Computed values

Q: What does r2SCAN+rVV10 give for the etch step (*Si)GeHCl2 + H2O(g) → *SiH + GeHCl2(OH)(g) (H2O breaking the last Ge-Si back bond) on Si(111), with one H on each top Si atom (1.15 nm² cell)?
A: The ZPE(TS) − ZPE(adsorbed reactant) is -0.06 eV, the zero-point energy correction to the TS energy with respect to the isolated reactants is -0.02 eV, the ΔZPE_ads (before reaction) is 0.04 eV and the zero-point energy correction to the reaction energy from separated reactants to separated products is -0.01 eV.

Task: estimate the r2SCAN+rVV10 result for the etch step (*O)2SiF2 + CH2F2(g) → (*O)SiF3 + *OCH2F (CH2F2 breaking the Si-O back bond; once the site has reacted with 1 HF) on α-cristobalite SiO2(101) with 4.9 single silanols per nm² (1.63 nm² cell).
Answer: ZPE(TS) − ZPE(adsorbed reactant) -0.05 eV, zero-point energy correction to the TS energy with respect to the isolated reactants -0.03 eV, ΔZPE_ads (before reaction) 0.02 eV and zero-point energy difference, product minus isolated reactants 0.07 eV